First-principles data

Sb_Ni in a-Ni<sub>55</sub>W<sub>45</sub>, mean value over the sites sampled by RPBE on r²SCAN geometries (remark: not checked against measurements; a learned potential made the glass) → E<sub>sub</sub> with μ_Sb and μ_Ni set to the bulk elements 1.00 eV
solid Ir(C5Me5)(cod), molecular crystal, space group P21/c, 4 formula units per primitive cell, hypothetical packing copied from the Co analogue by rev-vdW-DF2 → Γ-point frequency of the lowest optical branch 30 cm^-1